Simulation summary

Compound & Symmetry & Method & Computed largest energy gap near the Fermi level [eV] & Computed E_gap (HOMO-LUMO) [eV] \\
\hline
ordered PbHf0.5Ti0.5O3 & Cm & HSE & 3.848 & 3.848 \\